When HfZrGe2O8 in I-4 is calculated with PBEsol (remark: doubtful), the hole mass (harmonic mean over directions) is 1.399 m_e.

When YScIn2N4 in P2/m is calculated with LDA (remark: doubtful), the hole mass (harmonic mean over directions) is 0.409 m_e.

We ran PBEsol on Lu2InGaO6 in P-6m2 (remark: doubtful) and found that its hole mass (harmonic mean over directions) is 1.222 m_e.

We ran PBEsol on Hf2GeSiO8 in I-4 ((110) biaxial strain, ε = +2.4%) (remark: doubtful) and found that its hole mass (harmonic mean over directions) is 1.458 m_e and its energy relative to the unstrained cell is 13.19 meV/atom.

When Sn4S5Se3 in P3m1 (+3% biaxial strain in the (0001) plane, other dimensions held) is calculated with LDA, the hole mass (harmonic mean over directions) is 0.658 m_e, the energy relative to the unstrained cell is 19.49 meV/atom and the mean in-plane stress, positive in tension is 4.254 GPa.

When SnZnO2 in P2_1/m is calculated with rVV10 (remark: doubtful), the hole mass (harmonic mean over directions) is 1.052 m_e.

When TaNbV2O10 in Amm2 ((001) biaxial strain, ε = +1%) is calculated with PW91 (remark: doubtful), the hole mass (harmonic mean over directions) is 1.856 m_e.

When Zr2PtNiGe2 in P-4m2 (in the Ti2PtNiGe2 lattice) is calculated with PBE, the hole mass (harmonic mean over directions) is 0.486 m_e.

When In4P3As in Cm is calculated with PBE+D3, the hole mass (harmonic mean over directions) is 0.082 m_e.

When GeSi3 in Cm (+1.5% uniaxial deformation along [100], cell otherwise fixed) is calculated with LDA, the hole mass (harmonic mean over directions) is 0.174 m_e.

When 21R-SiC is calculated with PBE, the hole mass (harmonic mean over directions) is 0.614 m_e. In the lab, SiC (phase not stated) shows a hole mass of 1 m_e (mean value).

We ran PBE on InPS4 in I-4 (+2% strain applied along the [100] axis) (remark: doubtful) and found that its hole mass (harmonic mean over directions) is 0.973 m_e.

When cubic KZnF3 (+1% strain applied along the [001] axis) is calculated with PBE+D3 (remark: doubtful), the hole mass (harmonic mean over directions) is 1.124 m_e.

When ScAlO3 in R32 is calculated with PBE (remark: doubtful), the hole mass (harmonic mean over directions) is 1.775 m_e.

When In2GaAlAs4 in Pmm2 ((100) biaxial strain, ε = -2.4%) is calculated with PBE, the hole mass (harmonic mean over directions) is 0.094 m_e.

We ran PBEsol on Cs2Pb2Cl3Br3 in P-4m2 ((001) biaxial strain, ε = +2%) and found that its hole mass (harmonic mean over directions) is 0.207 m_e.

We ran PBEsol on GeO2 in Fddd and found that its hole mass (harmonic mean over directions) is 2.422 m_e.

We ran PBE on Ge3Si3N8 in R3 (remark: doubtful) and found that its hole mass (harmonic mean over directions) is 1.520 m_e.

When SrZnOTe in Cmcm is calculated with r2SCAN, the hole mass (harmonic mean over directions) is 0.382 m_e.

When RbKTe3 in Cmc2_1 is calculated with r2SCAN, the hole mass (harmonic mean over directions) is 0.913 m_e.

When MgSn5O6 in P4mm ((001) biaxial strain, ε∥ = +1.5%, ε⊥ = 0) is calculated with r2SCAN+D3(BJ), the hole mass (harmonic mean over directions) is 1.406 m_e, the energy relative to the unstrained cell is 4.255 meV/atom and the mean in-plane stress, positive in tension is 2.855 GPa.

We ran GFN1-xTB (tight binding) on a 2D sheet of MoWS4 and found that its hole mass (harmonic mean over directions) is 1.171 m_e.

When Na3LiCl4 in P-43m is calculated with PBE (remark: doubtful), the hole mass (harmonic mean over directions) is 2.355 m_e.

When NaLiMg2F6 in Amm2 (under an applied pressure of 10 GPa) is calculated with LDA, the hole mass (harmonic mean over directions) is 2.158 m_e.